First-principles data

r²SCAN gives a Ga atom (bonded to 4 O; 2.39 Å from the defect) at interstitial H (charge -1; as a hydroxyl; nearest metals Ga at 2.4 Å, Zn at 2.6 Å, In at 2.8 Å, Ga at 3.1 Å and Zn at 3.3 Å) in a-InGaZnO₄ (remark: not checked against measurements; a learned potential made the glass; metals trap two of the electrons, and in HSE06 such forms are almost never as stable as charge +1; includes a lasting rearrangement of the glass; without the cell's charged background, about 0.2 eV higher per unit of positive charge; with the core hole its sign may differ) an initial-state Ga 1s core-level binding energy shift relative to the Ga average in the defect-free film of 0.04 eV and an initial-state chemical shift of the Ga 1s XPS binding energy from the same atom's defect-free value of -0.20 eV.